formula  space group  system  observed  method  remark  formation energy [eV/atom]
Al1 Cl3  C2/m  -  formation enthalpy = -704.2 kJ/mol (298.15 K)  PBE+D3(BJ)  -  -1.66
Ti<sub>2</sub>GeO<sub>6</sub>  C2  -  -  PBE  -  -2.53
BaSr<sub>3</sub>Sn<sub>4</sub>O<sub>12</sub>  Pmm2  -  -  AM05  doubtful: it includes the strain energy of another functional's geometry  -2.20
Al<sub>5</sub>InWO<sub>12</sub>  P1  -  -  PBEsol  doubtful: it includes the strain energy of another functional's geometry  -2.64
RuCo<sub>2</sub>  P-3m1  -  -  AM05  doubtful: it includes the strain energy of another functional's geometry  0.21
YMn6Sn5Ge  No. 187  -  -  PBEsol  doubtful: it includes the strain energy of another functional's geometry  -0.18
Mg<sub>2</sub>Zn<sub>2</sub>CdO<sub>5</sub>  Cm  -  -  PBE+D3(BJ)  doubtful: it includes the strain energy of another functional's geometry  -1.83
TiNiGe  Pnma  -  -  MACE-MPA-0 (machine-learned potential)  -  -0.68
YNi2Si2  I4/mmm  -  -  PET-OMat-S (machine-learned potential)  -  -0.86
SiGe<sub>2</sub>S<sub>6</sub>  C2  -  -  r2SCAN  doubtful: it includes the strain energy of another functional's geometry  -0.43
AlB<sub>3</sub>N<sub>2</sub>P<sub>2</sub>  Cm  2D slab, 1 monolayer  -  r²SCAN+D3(BJ)  doubtful: it includes the strain energy of another functional's geometry  -0.36
ZrSnGeSiO<sub>8</sub>  P-1  -  -  MACE-MPA-0 (machine-learned potential)  -  -2.38